{"formula": "interstitial molecular O2 in amorphous In-Ga-Zn-O with In:Ga:Zn of 5:1:6", "case": "at a site beside a void where it rests at charge 0 as a triplet O2 molecule, with O bonded to Zn at 2.33 Å, and O bonded to In at 2.56 Å", "xc": "HISS", "remark": "a learned potential made the glass; not checked against measurements, and a related check on crystals missed; one site in one model; includes a lasting rearrangement of the glass", "effective correlation energy U [eV]": 0.21}
{"formula": "isolated F⁰–V⁰ atom pair", "case": "lowest electronic state found, classical scattering by the repulsive part of the potential, by centre-of-mass energy", "xc": "scalar-relativistic Hartree-Fock", "remark": "not checked against measurements", "transport cross section at 100 eV [Å²]": 2.20, "transport cross section at 300 eV [Å²]": 1.25, "transport cross section at 1000 eV [Å²]": 0.619, "transport cross section at 3000 eV [Å²]": 0.261}
{"formula": "C54 TiGe2", "sg": "Fddd", "case": "axes a < b < c", "xc": "r²SCAN + Boltzmann transport with electron-phonon scattering", "remark": "this method missed its lab check", "electron-phonon resistivity at 295 K along [100] [μΩ cm]": 12.7, "electron-phonon resistivity at 295 K along [010] [μΩ cm]": 15.3, "electron-phonon resistivity at 295 K along [001] [μΩ cm]": 13.4, "electron-phonon resistivity ρ_e-ph at 295 K (inverse of the orientationally averaged conductivity) [μΩ cm]": 13.7, "phonon-limited electron mean free path at 295 K, calculated as ρλ divided by the phonon-limited resistivity [nm]": 10.4}
{"formula": "Br⁻ production by DEA to gas-phase IrOBr2 with IrOBr as the neutral fragment", "xc": "PBE0-D3(BJ)//ωB97X-D3(BJ)", "remark": "not checked against measurements", "thermochemical reaction threshold ΔE(0 K) [eV]": -0.46}
{"formula": "gas-phase reaction MoF6 + Si(NH2)(OSiH3)3 → Mo(NHSi(OSiH3)3)F5 + HF", "case": "second reactant: a molecular model of an amino group on oxide; surface modeled: silicon oxynitride", "xc": "ωB97M-V//ωB97X-D3(BJ)", "remark": "not checked against measurements", "enthalpy of reaction at 298 K [kJ mol⁻¹]": 19.9, "reaction Gibbs energy Δ_rG at 100 °C and 1 bar [kJ mol⁻¹]": 33.5, "reaction Gibbs energy Δ_rG at 200 °C and 1 bar [kJ mol⁻¹]": 37.7, "reaction Gibbs energy Δ_rG at 300 °C and 1 bar [kJ mol⁻¹]": 41.8, "reaction Gibbs energy Δ_rG at 400 °C and 1 bar [kJ mol⁻¹]": 45.9}
{"formula": "reconstructed bare β-Si3N4(0001) after substitution of Cl for N (2.0 N sites per nm², 3 Cl per site)", "case": "1.50 nm² cell", "xc": "r²SCAN+rVV10", "remark": "a rebuilt layer, which a real surface needn't reach; from a provisional projection", "mean ICOHP of the intact Si–N back bonds before modification, for surface Si bonded to 1 Cl of the added atoms [eV]": -7.50, "post-modification mean ICOHP of surviving back bonds to N at surface Si bonded to 1 added Cl [eV]": -7.94}
{"formula": "bare Mo(110)", "case": "reaction Mo(MeCp)(CO)2(NO) → O* + C8H7MoNO2* (Mo(MeCp)(CO)2(NO) = dicarbonyl(methylcyclopentadienyl)(nitrosyl)molybdenum) at a full inhibitor layer of acetic acid (bound by AcOH → C2H3O* + O* + ½ H2; 3.9 per nm²), less one molecule per cell,, 1.54 nm² cell", "xc": "r²SCAN+rVV10", "remark": "not checked against measurements", "reaction energy to the adsorbed products, relative to the separated reactants [eV]": -6.22}
{"formula": "the reaction ring-C6* → chain-C6* on Ru(0001)", "case": "chain-C6: a chain of bare carbon atoms, ring-C6: a ring of bare carbon atoms", "xc": "rev-vdW-DF2", "r‡(C–C), breaking bond [Å]": 2.02, "TS imaginary mode frequency with a frozen slab (absolute value) [cm-1]": 532, "q_ads(TS), net Bader charge [e]": -1.48, "zero-point energy correction to the forward activation energy [eV]": -0.07}
{"formula": "a 4-atom Co cluster on graphene", "case": "lowest heaped or upright form", "xc": "r²SCAN+rVV10", "closest Co···Co contact within the cluster [Å]": 2.26, "nearest-neighbour distance to surface C [Å]": 2.05, "net atomic charge summed over the cluster, Bader method [e]": 1.03, "sum of the Hirshfeld spin moments of the cluster atoms [Bohr magnetons]": 6.9, "metal–support adhesion energy of the whole cluster, with the free cluster held in its adsorbed shape (positive if bound) [eV]": 1.87}
{"formula": "isolated Be⁰–Rb⁰ atom pair", "case": "lowest electronic state found, head-on collision, by centre-of-mass energy", "xc": "scalar-relativistic PBE0", "remark": "not checked against measurements", "closest-approach distance at 1000 eV [Å]": 0.3394, "closest-approach distance at 3000 eV [Å]": 0.1983}
{"formula": "reaction Ir(acac)3(g) + 9/8 AlH3(N(CH3)3)(g) → Ir(s) + 9/8 AlH2(acac)(g) + 15/4 CH3CHO(g) + 33/16 C2H4(g) + 9/8 HCN(g)", "case": "acac: acetylacetonate", "xc": "rev-vdW-DF2", "remark": "this method missed its lab check, putting depositions too far uphill", "ΔE_elec of reaction [eV]": 2.58, "reaction free energy at 200 °C with each gas at 1 bar [eV]": -2.97, "reaction free energy at 300 °C with each gas at 1 bar [eV]": -4.01, "reaction free energy at 400 °C with each gas at 1 bar [eV]": -5.04}
{"formula": "polar orthorhombic (Pca21) Hf0.5Zr0.5O2 with Ge on 6.25% of the cation sites", "case": "(001) film at +1% biaxial strain, one quasi-random Hf15Zr15Ge2O64 cell, single domain, axis 1 the long one and 3 along the polarization as counted from fluorite", "xc": "DFT (r2SCAN)", "remark": "not checked against measurements", "piezoelectric modulus e33 [C m⁻²]": -2.17, "piezoelectric modulus e31 [C m⁻²]": -3.46, "piezoelectric modulus e32 [C m⁻²]": -1.88, "piezoelectric modulus e15 [C m⁻²]": -0.68, "piezoelectric modulus e24 [C m⁻²]": 0.68}
{"formula": "the gas-phase dissociation CdI2 → CdI + I", "xc": "B2GP-PLYP-D3(BJ)//ωB97X-D3(BJ)", "remark": "not checked against measurements", "0 K bond dissociation energy [eV]": 2.85}
{"formula": "vacuum-separated ZrO2 (-101) slab containing 8 cation layers and constructed from the monoclinic structure (space group P21/c)", "case": "with 1 HF taken up on each face per 35 Å² cell", "xc": "r²SCAN+rVV10", "remark": "not checked against measurements", "(d_1,2 − d_bulk)/d_bulk for cation planes numbered from the surface (mean over both sides of the slab) [%]": -5.5, "(d_2,3 − d_bulk)/d_bulk for cation planes numbered from the surface (mean over both sides of the slab) [%]": 3.6, "(d_3,4 − d_bulk)/d_bulk for cation planes numbered from the surface (mean over both sides of the slab) [%]": 0.5, "(d_4,5 − d_bulk)/d_bulk for cation planes numbered from the surface (mean over both sides of the slab) [%]": 0.1}
{"formula": "isolated Mn⁰–Rh⁰ atom pair", "case": "lowest electronic state found, relative to the separate atoms", "xc": "scalar-relativistic PBE0", "remark": "not checked against measurements", "energy relative to the separated atoms at R = 0.25 Å [eV]": 11401.4, "energy relative to the separated atoms at R = 0.3 Å [eV]": 7355.7, "energy relative to the separated atoms at R = 0.35 Å [eV]": 4933.5, "energy relative to the separated atoms at R = 0.4 Å [eV]": 3436.9, "energy relative to the separated atoms at R = 0.45 Å [eV]": 2457.6, "energy relative to the separated atoms at R = 0.5 Å [eV]": 1804.5}
{"formula": "electron-impact fragmentation of ZrFCl3 gas into the cation ZrCl3⁺ and the atomic anion F⁻", "xc": "r²SCAN-D4//ωB97X-D3(BJ)", "remark": "not checked against measurements", "thermochemical reaction threshold ΔE(0 K) [eV]": 11.02}